RbAuBr$_4$ (rubidium tetrabromoaurate(III)) in P2$_1$/c, (001) surface plane, 17.5 Å thin film | mBEEF | E$_{vac}$ − E$_{CBM}$: 5.39 eV
Cs$_2$CdGeTe$_4$ in I$\bar{4}$2m, (100) surface plane, 4.5 Å thin film | WC | E$_{vac}$ − E$_{CBM}$: 3.50 eV
VMn2Co in Fm-3m, (110) surface, 4.0 Å film | MS-PBEl (remark: doubtful) | electronic density of states near the Fermi level (within about 0.2 eV): 0.625 states/eV per atom | electron spin polarization in an energy window around E$_F$: -37.48 % | maximum spin magnetic moment on a single atom: 3.488 μ_B
Mg$_2$Ga$_5$ in I4/mmm, indium on the magnesium site ($\mathrm{In_{Mg}}$), substitution level 1/12 | DFT (r2SCAN) | electronic density of states near the Fermi level (within about 0.4 eV): 0.236 states/eV per atom
RbGeO$_6$I in P312 | hybrid DFT (HSE06) | theoretical VBM–CBM gap: 4.75 eV
Sc$_2$Se in P$\bar{3}$m1, neutral scandium vacancy ($\mathrm{V_{Sc}}$), 27-atom simulation cell | v2-sregTM | electronic density of states near the Fermi level (within about 0.4 eV): 1.066 states/eV per atom
TiRuFeGe in F$\bar{4}$3m, silicon on the germanium site ($\mathrm{Si_{Ge}}$), substitution level 1/8 | DFT (r2SCAN) | substitution energy: -0.86 eV
Sc$_2$CuAl in P4/mmm, neutral aluminum vacancy ($\mathrm{V_{Al}}$), 32-atom simulation cell | HSE12s | electronic density of states near the Fermi level (within about 0.4 eV): 0.561 states/eV per atom
HfZrMnFe in F$\bar{4}$3m, neutral zirconium on the iron site ($\mathrm{Zr_{Fe}}$), 32-atom simulation cell | DFT (PBEsol) | electronic density of states near the Fermi level (within about 0.4 eV): 0.868 states/eV per atom | total spin magnetic moment of the cell: 0.000 μ_B | maximum spin magnetic moment on a single atom: 0.000 μ_B
Cu$_2$ZnI$_4$ in I$\bar{4}$2m, (101) surface plane, 15.9 Å thin film | r2SCAN+D3(BJ)-ATM | E$_{vac}$ − E$_{CBM}$: 2.97 eV
Rh$_3$Si in I4/mcm, (101) surface plane, 8.6 Å thin film | hybrid DFT (HSE06) | E$_{vac}$ − E$_F$: 4.86 eV
ordered Cd$_{0.5}$Zn$_{0.5}$S in Pmn2$_1$, (110) surface plane, 13.7 Å thin film | DFT (PBEsol) | E$_{vac}$ − E$_{CBM}$: 4.23 eV
RhCu$_5$Al$_6$ in Cmmm | r2SCAN+D3(BJ)-ATM+SOC | volume per atom: 12.8 Å3/atom
BaMgAuSiGe in C2221 | DFT (r2SCAN) | ρ: 6.750 g/cc | avg. NN distance r$_{NN}$: 2.745 Å | a: 6.419 Å | unit-cell edge length b: 11.00 Å | c-axis lattice parameter: 6.399 Å | average bond length from Si to its 5 closest atoms: 2.622 Å
Ru$_5$Sn$_7$ in I4mm | DFT (r2SCAN) | E$_{form}$: -0.08 eV/atom
wurtz-stannite Ag$_2$CdGeS$_4$, bismuth on the germanium site ($\mathrm{Bi_{Ge}}$), substitution level 1/4 | LC-ωPBE | theoretical widest gap in the density of states around E$_F$: 2.462 eV | theoretical electronic gap between occupied and empty levels: 0.000 eV [experimental value: undoped Ag2CdGeS4 (orthorhombic, Pna2_1, Pna21): band gap 2.32 eV]
LaScO$_3$ (lanthanum scandium oxide) in P$\bar{6}$m2, (11$\bar{2}$0) surface plane, 17.8 Å thin film | TPSS (remark: doubtful: it includes the strain energy of another functional's geometry) | surface energy γ: 1.67 J m⁻²
Cu$_2$GeSe$_3$ (copper germanium selenide) in Cmc2$_1$ | DFT (PBEsol) | minimum optical phonon frequency ω$_{min}$ at the Γ point (imaginary modes negative): 42.66 cm^-1
SrYCuSe$_3$ in P2$_1$/m, (010) surface plane, 8.1 Å thin film | DFT (r2SCAN) | surface energy γ: 0.75 J m⁻²
Hf$_2$TiSiGe in Cm | MACE-MPA-0 (machine-learned potential) | Hill shear modulus: 69.84 GPa | E$_{VRH}$: 179.8 GPa | highest zone-center phonon frequency of the computed cell: 396.5 cm^-1 | ΔE$_{mix}$ vs. C2/m Hf$_2$TiSi$_2$ and C2/m Hf$_2$TiGe$_2$: 4.689 meV/atom | Hill-averaged Poisson ratio: 0.287 | polycrystalline longitudinal sound velocity: 4.973 km/s
PtBr$_2$I$_2$ in C2/m, tellurium on the bromine site ($\mathrm{Te_{Br}}$), substitution level 1/10 | HSE06+D3(BJ) | substitution energy: 1.50 eV
cubic rhenium(VI) oxide in Pm$\bar{3}$m, nitrogen on the oxygen site ($\mathrm{N_{O}}$), dopant: N, 4.17% | DFT (PBEsol) (remark: doubtful) | electronic density of states near the Fermi level (within about 0.4 eV): 0.230 states/eV per atom
MnPtNi$_2$ in P4/mmm, neutral manganese on the platinum site ($\mathrm{Mn_{Pt}}$), 32 atoms per supercell, pure elements as reference | MACE-MPA-0 (machine-learned potential) | ΔE$_f$: 1.18 eV
CuGe in P6$_3$/mmc | HSEsol+SOC | electronic density of states near the Fermi level (within about 0.2 eV): 0.289 states/eV per atom | average band velocity magnitude at E$_F$: 12.77 10⁵ m/s